First-principles data

At the PBE+D3 level, neutral antisite aluminum on the arsenic sublattice (next to 1 Al and 3 In) in ordered In0.5Al0.5As (space group #160) (32-site supercell) shows a net magnetic moment of the simulation cell (spin only) of 0.004 Bohr magnetons and a maximum site-projected spin moment of 0.001 Bohr magnetons.
At the rSCAN level, a neutral tin vacancy in cadmium metastannate (space group #12) (30-site supercell) shows a net magnetic moment of the simulation cell (spin only) of 4 Bohr magnetons and a maximum site-projected spin moment of 0.877 Bohr magnetons.
At the LDA+U level, P substituting for O (site 2 of 6) in Bi2Ti4O11 (space group C2/m) (4.55% P) (remark: doubtful) shows a net magnetic moment of the simulation cell (spin only) of 1 Bohr magnetons and a maximum site-projected spin moment of 0.570 Bohr magnetons.
At the PBE level, Co substituting for Pd (next to 12 Pd) in PtPd2 (space group P-3m1) (1 in 16) shows a net magnetic moment of the simulation cell (spin only) of 5.445 Bohr magnetons and a maximum site-projected spin moment of 2.239 Bohr magnetons.